At the r2SCAN + spin-orbit coupling level, hole transport in rhombohedral silver nitrate (AgNO<sub>3</sub>) in R3m, #160 shows an absolute Seebeck coefficient S(T = 600 K) at doping level N = 1e+18 cm⁻³ of 823 μV K⁻¹, an absolute Seebeck coefficient S(T = 600 K) at doping level N = 1e+19 cm⁻³ of 624 μV K⁻¹, an absolute Seebeck coefficient S(T = 600 K) at doping level N = 1e+20 cm⁻³ of 426 μV K⁻¹ and an absolute Seebeck coefficient S(T = 600 K) at doping level N = 1e+21 cm⁻³ of 232 μV K⁻¹.
At the HSE06 + spin-orbit coupling level, hole transport in monoclinic aluminum vanadate (AlVO<sub>4</sub>) in C2/m, #12 shows an absolute Seebeck coefficient S(T = 300 K) at doping level N = 1e+18 cm⁻³ of 765 μV K⁻¹, an absolute Seebeck coefficient S(T = 300 K) at doping level N = 1e+19 cm⁻³ of 567 μV K⁻¹, an absolute Seebeck coefficient S(T = 300 K) at doping level N = 1e+20 cm⁻³ of 370 μV K⁻¹ and an absolute Seebeck coefficient S(T = 300 K) at doping level N = 1e+21 cm⁻³ of 179 μV K⁻¹.